Calculated properties

compound & symmetry & case & method & remark & result \\
\hline
Y2Ni4Si2AsP & Amm2, #38 & - & PET-OMat-S (machine-learned potential) & - & ΔH_f -0.9 eV/atom \\
Ga3Al2P2Sb3 & R3m, #160 & - & hybrid DFT (HSE06) & - & average volume per atom 25 Å³/atom \\
In2GaAl2N5 & R3m, #160 & - & r2SCAN+D3(BJ)-ATM & - & hole effective mass m_h* harmonically averaged over directions 0.456 m₀ \\
V4NiPd & Cmmm, #65 & biaxially strained by +3% in the (001) plane, cell otherwise fixed & DFT-LDA & - & density of states within about 0.2 eV of the Fermi energy 1.152 states/eV per atom \\
ScNiAs & F-43m & on the lattice of ScPdAs & SCAN & - & maximum atom-resolved spin moment 0.000 μ_B \\
TaSnSe2 & P-6m2, #187 & under uniaxial strain of -2.25% in the [1-100] direction, other dimensions fixed & rev-vdW-DF2 & without LO-TO splitting & highest-frequency Γ mode without LO–TO splitting 280 1/cm \\
LaAu2Zn2B & P4/mmm, #123 & - & HSE12s & - & average volume per atom 18 Å³/atom \\
Mg4CoNiO6 & C2/m & - & DFT (PBEsol) & - & net magnetic moment μ 0.4 μB per atom \\